First-principles data

gaseous P(vinyl)2, name: divinylphosphorus by binary-encounter-Bethe (BEB) theory on Hartree-Fock orbitals with an ωB97M-V threshold (remark: not checked against measurements) => peak total electron-impact ionization cross section 13.0 Å², electron energy at the peak of the ionization cross section 68 eV
gaseous Al(allyl)2, name: bis(allyl)aluminium by binary-encounter-Bethe (BEB) theory on Hartree-Fock orbitals with an ωB97M-V threshold (remark: not checked against measurements) => peak total electron-impact ionization cross section 18.4 Å², electron energy at the peak of the ionization cross section 67 eV